Task: estimate the rev-vdW-DF2 on r2SCAN+rVV10 geometries result for single Na atom on freestanding 1H-MoS2 monolayer with two adjacent S vacancies in the top S layer (remark: not checked against measurements).
Answer: permeation barrier through the sheet from the upper side, relative to the adsorption site where the atom lands 6.56 eV and through-sheet diffusion barrier from below, starting at the landing site 6.36 eV

Task: estimate the LAK result for N on O's site in a stack of orthorhombic Hf0.5Zr0.5O2 between W(001) electrodes with 6.0 more O per nm² (in the interfacial atomic layer of the electrode at interface 1, 1 W and 2 Zr nearest neighbours, areal density 7.5×10¹³ cm⁻²) (remark: one site in one model; the defect moves or rebonds away from this site; includes another atom's leaving its site; includes a wider rearrangement of the stack; far spins add noise; not checked against measurements).
Answer: E_form (E_F = electrode Fermi level, μ referenced to molecular N2 and O2) 2.73 eV

Q: What does r2SCAN+rVV10 give for the CoAl(110)/w-AlN(0001)/CoAl(110) heterostructure under short-circuit boundary conditions (monodomain film of 8 cation layers, abrupt interfaces, CoAl in the CsCl structure strained to match it, layer 1 at the tail of the polarization vector) (remark: not checked against measurements)?
A: The g(E_F) for cation layer 7 is 0.0041 per eV per cation and the g(E_F) for cation layer 8 is 0.022 per eV per cation.

Task: estimate the ωB97M-V//ωB97X-D3(BJ) result for gaseous Ir(hfac)(cod) (name: (1,5-cyclooctadiene)(hexafluoroacetylacetonato)iridium).
Answer: Ir 5d character of the orbital vacated on vertical ionization 83 %, Ir 6s character of the orbital vacated on vertical ionization 8 % and hole-orbital RMS radius (vertical ionisation) 1.3 Å

Q: What does r2SCAN+rVV10 give for monolayer SnTe (SnS type) (biaxially strained by -1%, initialized in a polar state and then relaxed) (remark: not checked against measurements)?
A: The computed band-gap energy is 0.74 eV.

Task: estimate the r2SCAN result for an extra Mo atom in amorphous HfAl2O5 (charge 0, mean over cells' lowest sites) (remark: not checked against measurements; a learned potential made the glass; the glass settled further in some cells).
Answer: dissolution energy relative to bulk Mo 4.29 eV and incorporation energy relative to an isolated Mo atom -1.32 eV

Q: What does HSE06 give for a Sc substitutional on Si (ScSi) in low quartz (SiO2) (charge 0, spin 1/2, about C1 symmetry, nucleus: Si with 4 O at 1.60 to 1.63 Å, 3.47 Å from the atom with the most spin) (remark: HSE06, which gave the structure, may spread the hole too far; the isotropic part lacks core polarization)?
A: The Si-29 contact hyperfine constant is 3.08 MHz and the axial component b of the ²⁹Si hyperfine tensor (A∥ = a + 2b) is -0.43 MHz.

Q: What does r2SCAN on HSE06 geometries give for an O–C defect pair (O_i–C_N) in β-Si3N4 [#176] (charge +2, spin 1/2, on the N site with 3 Si at a mean 1.73 Å, about C1 symmetry, nucleus: O with 1 C at 1.38 Å and 2 Si at 1.78 to 1.81 Å, part of the defect, 1.38 Å from the atom with the most spin)?
A: The eQV_zz/h at the ¹⁷O nucleus is 9.13 MHz and the ∫(ρ↑ − ρ↓) dV over the atom's Voronoi cell is 0.048 electrons.

Q: What does PBEsol on HSE06 geometries give for Cu on Zn's site next to interstitial H in wurtzite ZnO [P63mc] (charge +1, spin 1/2, about Cs symmetry, nucleus: H with 1 O at 0.96 Å and 1 Cu at 1.99 Å, part of the defect, 1.99 Å from the atom with the most spin)?
A: The A_iso(¹H) is -0.01 MHz, the ¹H dipolar hyperfine coupling T (A∥ = a_iso + 2T) is 4.28 MHz and the ∫(ρ↑ − ρ↓) dV over the atom's Voronoi cell is -0.006 electrons.

Q: What does r2SCAN give for an O atom (bonded to 3 Ga; 2.78 Å from the defect) at an O vacancy holding one H (charge +1; as H on metal; the missing O was bonded to 1 In, 1 Ga and 2 Zn; nearest metals Ga at 1.9 Å, In at 2.2 Å, Zn at 2.3 Å, Zn at 2.5 Å and Zn at 3.6 Å) in a-InGaZnO4 (cooling rate 270 K/ps) (remark: not checked against measurements; a learned potential made the glass; includes a lasting rearrangement of the glass; without the cell's charged background, about 0.2 eV higher per unit of positive charge; with the core hole its sign may differ)?
A: The O 1s XPS binding energy shift (initial-state approximation) referenced to the mean of all O sites in the defect-free film is -0.23 eV and the O 1s BE shift (initial state only, same atom, defective minus pristine) is -0.30 eV.

Task: estimate the ωB97X-D3(BJ) result for gaseous SiOCl2 (name: dichlorooxosilicon).
Answer: Si–O distance 1.505 Å, distance from central Si to ligand Cl 2.002 Å, bond angle ∠(Cl–Si–Cl) 108 ° and angle Cl-Si-O 126 °

Task: estimate the HSE06 result for an oxygen–hafnium divacancy (VO–VHf) in polar orthorhombic HfO2 [#29] (charge -1, spin 1/2, on the O site with 3 Hf at a mean 2.10 Å, about C1 symmetry, nucleus: Hf with 7 O at 2.06 to 2.25 Å, 3.79 Å from the atom with the most spin) (remark: this charge is never the stable one; the electron may be partly the host's own; the isotropic part lacks core polarization).
Answer: A_iso(¹⁷⁷Hf) -5.57 MHz and ¹⁷⁷Hf anisotropic hyperfine parameter b (A∥ = a + 2b) 1.13 MHz

Q: What does LAK on r2SCAN geometries give for an O atom (bonded to 1 In and 3 Zn; 2.91 Å from the defect) at interstitial H (charge -1; as H on metal; nearest metals Zn at 1.7 Å, Zn at 1.8 Å, Zn at 2.5 Å, Zn at 2.6 Å and Zn at 3.0 Å) in In-Zn-O in the amorphous phase (In:Zn at. ratio 1:3) (remark: such values missed their lab check; a learned potential made the glass; usually not the lowest form at this charge; includes a lasting rearrangement of the glass)?
A: The ¹⁷O quadrupolar coupling constant C_Q is 3.00 MHz.

Task: estimate the r2SCAN+rVV10 result for the etch step (*Si)3SiH + I(g) → (*Si)3Si• + HI(g) (I• taking H) on Si(111) surface with each topmost Si atom bonded to one H atom (in-plane cell area of 1.15 nm²) (remark: the saddle may be that of another motion).
Answer: I-H distance at the transition state (a bond that the reaction forms) 1.62 Å, scissile Si–H bond length in the transition structure 3.05 Å and lower bound on the imaginary frequency of the transition state 203 cm^-1

Q: What does ωB97X-D3(BJ) give for the reactant complex of the gas-phase reaction Mo(cyclo[CH2CHCHCHCHCHCH])(CO)2 + B(OH)(OSiH3)2 → MoH(cyclo[CH2CHCHCHCHCHCH])(OB(OSiH3)2)(CO)2 (singlet; second reactant: a molecular model of boron's hydroxyl; surface modeled: silica)?
A: The entropy relative to the separated reactants at 298 K and 1 bar is -199.7 J/(mol K), the Mo–Si distance for the extra bond between the two reactants is 2.48 Å, the Mo–Si Mayer BO (additional inter-reactant bond) is 0.71, the Mo–H distance for the extra bond between the two reactants is 1.73 Å, the Mo–H Mayer BO (additional inter-reactant bond) is 0.54 and the Hirshfeld group charge Q of the atoms originating from the first reactant is 0.23 e.

Task: estimate the B2GP-PLYP-D3(BJ)//ωB97X-D3(BJ) result for the reaction NbCl5(PH3)(g) → NbCl5(g) + PH3(g) (remark: not checked against measurements).
Answer: BDE(0 K) 0.70 eV